* adsorbed Rh atom on MnP-structured RhSi(011) (setting b < a < c) with Si termination and a precoverage of 7.6 Cl per nm², surface cell area 1.58 nm²: rev-vdW-DF2 (remark: the surface itself rearranges) shortest bond from adsorbate Rh to surface Si 2.26 Å, shortest bond from adsorbate Rh to surface Rh 2.64 Å